Calculated properties

fluorinated wurtzite ZnO(10-10), with 11.9 F per nm², ligand transfer F* + SiFCl3 → Cl* + SiF2Cl2, which hands Cl to a top Zn atom (originally bonded to 4 F and 1 O), 1.34 nm² cell by r2SCAN+rVV10 (remark: the surface is metastable, as it has a lower form) → Bader charge of the reacting Zn atom at the transition state 1.44 e, Bader charge of the reacting F atom at the transition state -0.87 e, Bader charge of the reacting Si atom at the transition state 3.17 e, Bader charge of the reacting Cl atom at the transition state -0.69 e
hydroxylated rutile SnO2(110) with 4.7 terminal and 4.7 bridging OH groups per nm², reaction O-ZnMe* + H2O → O-Zn(OH)* + CH4 (co-reactant's ligand exchange; following O-H* + ZnMe2 → O-ZnMe* + CH4; the grafted Zn is bonded to one O and one OH of the surface), cell cross-section 1.29 nm² parallel to the surface by r2SCAN+rVV10 (remark: sensitive to the slab's thickness) → Bader charge of the reacting Zn atom at the transition state 1.27 e, Bader charge of the reacting C atom at the transition state -0.44 e, Bader charge of the reacting O atom at the transition state -1.26 e, Bader charge of the reacting H atom at the transition state 0.46 e
bare a-InGaZnO4, reaction WF6 → WF5* + F* (dissociative adsorption), calculated in a cell of 1.16 square nanometers by r2SCAN+rVV10 (remark: one patch of a glass that a learned potential made; other bonds change too; charges from the smooth valence density) → Bader charge on the reacting Zn atom in the transition state 1.34 e, Bader charge on the reacting O atom in the transition state -1.03 e, Bader charge on the reacting W atom in the transition state 3.32 e, Bader charge on the reacting F atom in the transition state -0.78 e